DFT results

Cu2CdHfO4 (I4mm) by r2SCAN => electronic DOS in a window of about ±0.2 eV centered on the Fermi energy 0.253 states/eV per atom
BaPbTiSnO6 (P42/mmc) by PBEsol (remark: doubtful) => electron band mass 0.53 mₑ
fluorite-type PtGa2 (Fm-3m) by MACE-MPA-0 (machine-learned potential) => arithmetic mean of the Voigt and Reuss shear moduli 16.64 GPa, E_Hill 47.01 GPa, C11 104.2 GPa, C12 82.25 GPa, C44 22.02 GPa
ordered Zr0.75Hf0.25O2 (P-4m2), (001) biaxial strain, ε = +0.75% by PBEsol => calculated min. direct gap 4.021 eV